Calculated properties

When a Mg atom occupying an In lattice site next to interstitial F in cubic In2O3 (charge -1, spin 1/2, on the In site with 6 O at a mean 2.18 Å, about C1 symmetry, nucleus: In with 5 O at 2.12 to 2.20 Å and 1 F at 2.13 Å, 3.11 Å from the atom with the most spin) is calculated with r2SCAN on HSE06 geometries (remark: a lower, rearranged state exists; the isotropic part lacks core polarization), the ¹¹⁵In isotropic hyperfine constant is -13.5 MHz and the axial hyperfine parameter b for indium-115 (with A∥ = a + 2b) is -0.31 MHz.